Compound & Space group & System & Theory & Remark & Result \\
\hline
HfSiO4 & I41/amd & F on O's site next to Ti on Hf's site, charge +1, Cs symmetry, atom: the defect's F, with 1 Si and 1 Hf as neighbours & r²SCAN & - & highest local vibrational mode (LVM) frequency with only this atom allowed to move 628 cm^-1; Einstein wavenumber along the intermediate principal axis (all other atoms fixed) 292 cm^-1; Einstein wavenumber along the softest principal axis (all other atoms fixed) 220 cm^-1 \\
4H-SiC & - & defect pair of a substitutional beryllium impurity at the silicon site and an interstitial oxygen atom (Be$_\text{Si}$–O$_\text{i}$), 4H polytype, charge -2, Cs symmetry, atom: the defect's Be, with 1 O and 3 C as neighbours & r²SCAN & - & highest local vibrational mode (LVM) frequency with only this atom allowed to move 819 cm^-1; Einstein wavenumber along the intermediate principal axis (all other atoms fixed) 567 cm^-1; Einstein wavenumber along the softest principal axis (all other atoms fixed) 554 cm^-1 \\
beta-Si$_{3}$N$_{4}$ & - & defect pair of a substitutional magnesium impurity at the silicon site and antisite silicon on the nitrogen sublattice (Mg$_\text{Si}$–Si$_\text{N}$), charge +3, C1 but nearly Cs symmetry, atom: the defect's Si, with 4 N as neighbours & r²SCAN & may depend on the cell's size and k-points & highest local vibrational mode (LVM) frequency with only this atom allowed to move 705 cm^-1; Einstein wavenumber along the intermediate principal axis (all other atoms fixed) 590 cm^-1; Einstein wavenumber along the softest principal axis (all other atoms fixed) 438 cm^-1 \\
α-quartz SiO$_{2}$ & - & defect pair of a substitutional boron impurity at the silicon site and a substitutional carbon impurity at the silicon site (B$_\text{Si}$–C$_\text{Si}$), charge 0, C1 symmetry, atom: the defect's B, with 3 O as neighbours & r²SCAN & - & highest local vibrational mode (LVM) frequency with only this atom allowed to move 1144 cm^-1; Einstein wavenumber along the intermediate principal axis (all other atoms fixed) 1106 cm^-1; Einstein wavenumber along the softest principal axis (all other atoms fixed) 576 cm^-1 \\
zircon (ZrSiO$_{4}$) & - & defect pair of a substitutional fluorine impurity at the oxygen site and an interstitial hydrogen atom (F$_\text{O}$–H$_\text{i}$), charge -1, C1 symmetry, atom: the defect's H, with 1 Si as neighbours & r²SCAN & a nearby empty level may soften the modes too much & highest local vibrational mode (LVM) frequency with only this atom allowed to move 2245 cm^-1; Einstein wavenumber along the intermediate principal axis (all other atoms fixed) 1317 cm^-1; Einstein wavenumber along the softest principal axis (all other atoms fixed) 742 cm^-1 \\
zinc-blende SiGe & F-43m & Ga on Si's site next to interstitial H, an ordered alloy, charge 0, Cs symmetry, atom: the defect's H, with 1 Ge and 1 Ga as neighbours & r²SCAN & - & highest local vibrational mode (LVM) frequency with only this atom allowed to move 2175 cm^-1; Einstein wavenumber along the intermediate principal axis (all other atoms fixed) 330 cm^-1 \\
diamond cubic Si & - & defect pair of a substitutional selenium impurity and an interstitial fluorine atom (Se$_\text{Si}$–F$_\text{i}$), charge 0, C1 but nearly Cs symmetry, atom: the defect's F, with 1 Si as neighbours & r²SCAN & a nearby empty level may soften the modes too much & highest local vibrational mode (LVM) frequency with only this atom allowed to move 669 cm^-1; Einstein wavenumber along the intermediate principal axis (all other atoms fixed) 146 cm^-1; Einstein wavenumber along the softest principal axis (all other atoms fixed) 93 cm^-1 \\
sinoite (Si$_{2}$N$_{2}$O) & - & defect pair of a substitutional carbon impurity at the nitrogen site and antisite oxygen on the nitrogen sublattice (C$_\text{N}$–O$_\text{N}$), charge +1, C1 symmetry, atom: the defect's C, with 3 Si as neighbours & HSE06 at r²SCAN's lattice & - & highest local vibrational mode (LVM) frequency with only this atom allowed to move 951 cm^-1 \\
wurtzite ZnO & - & native oxygen interstitial (O$_\text{i}$), charge +1, C1 symmetry, atom: the defect's O, with 1 O and 2 Zn as neighbours & r²SCAN & a nearby empty level may soften the modes too much & highest local vibrational mode (LVM) frequency with only this atom allowed to move 733 cm^-1; Einstein wavenumber along the intermediate principal axis (all other atoms fixed) 432 cm^-1; Einstein wavenumber along the softest principal axis (all other atoms fixed) 156 cm^-1 \\
alpha-Al2O3 & R-3c & C on Al's site next to a vacancy of Al, charge -2, C3 symmetry, atom: the defect's C, with 3 O as neighbours & r²SCAN & - & highest local vibrational mode (LVM) frequency with only this atom allowed to move 1290 cm^-1; Einstein wavenumber along the intermediate principal axis (all other atoms fixed) 1287 cm^-1; Einstein wavenumber along the softest principal axis (all other atoms fixed) 693 cm^-1 \\
monoclinic HfZrO$_{4}$ & Pc & defect pair of a substitutional titanium impurity at the hafnium site and an interstitial hydrogen atom (Ti$_\text{Hf}$–H$_\text{i}$), polar orthorhombic phase, Hf and Zr in alternate (001) planes, charge +1, C1 symmetry, atom: the defect's H, with 1 O, 1 Ti and 1 Zr as neighbours & r²SCAN & - & highest local vibrational mode (LVM) frequency with only this atom allowed to move 3522 cm^-1; Einstein wavenumber along the intermediate principal axis (all other atoms fixed) 898 cm^-1; Einstein wavenumber along the softest principal axis (all other atoms fixed) 746 cm^-1 \\
monoclinic HfO2 & P21/c & vacancy of O next to interstitial H, charge -2, at a 4-fold site of O, C1 symmetry, atom: the defect's H, with 3 Hf and 3 O as neighbours & r²SCAN & - & highest local vibrational mode (LVM) frequency with only this atom allowed to move 1496 cm^-1; Einstein wavenumber along the intermediate principal axis (all other atoms fixed) 1199 cm^-1; Einstein wavenumber along the softest principal axis (all other atoms fixed) 801 cm^-1 \\
wurtzite AlN & P63mc & interstitial C, charge 0, Cs symmetry, atom: the defect's C, with 1 N and 3 Al as neighbours & r²SCAN & the ground state's spin is unsure & highest local vibrational mode (LVM) frequency with only this atom allowed to move 1127 cm^-1; Einstein wavenumber along the intermediate principal axis (all other atoms fixed) 725 cm^-1; Einstein wavenumber along the softest principal axis (all other atoms fixed) 381 cm^-1 \\
monoclinic ZrO$_{2}$ & - & defect pair of a substitutional carbon impurity at the oxygen site and a substitutional carbon impurity at the oxygen site (C$_\text{O}$–C$_\text{O}$), charge 0, at a 4-fold site of O and a 3-fold site of O, C1 symmetry, atom: the other of the defect's two C, with 1 C and 3 Zr as neighbours & r²SCAN & - & highest local vibrational mode (LVM) frequency with only this atom allowed to move 1010 cm^-1; Einstein wavenumber along the intermediate principal axis (all other atoms fixed) 718 cm^-1; Einstein wavenumber along the softest principal axis (all other atoms fixed) 372 cm^-1 \\
zinc-blende BN & - & defect pair of a substitutional beryllium impurity at the boron site and a substitutional carbon impurity at the nitrogen site (Be$_\text{B}$–C$_\text{N}$), charge 0, C3v symmetry, atom: the defect's C, with 3 B and 1 Be as neighbours & HSE06 at r²SCAN's lattice & - & highest local vibrational mode (LVM) frequency with only this atom allowed to move 965 cm^-1 \\
InGaZnO4 & P2/m & Hf on In's site next to interstitial O, Ga and Zn ordered in rows, charge +1, C1 but nearly Cs symmetry, atom: the defect's O, with 1 O, 1 Ga and 1 Hf as neighbours & r²SCAN & - & highest local vibrational mode (LVM) frequency with only this atom allowed to move 715 cm^-1; Einstein wavenumber along the intermediate principal axis (all other atoms fixed) 496 cm^-1; Einstein wavenumber along the softest principal axis (all other atoms fixed) 216 cm^-1 \\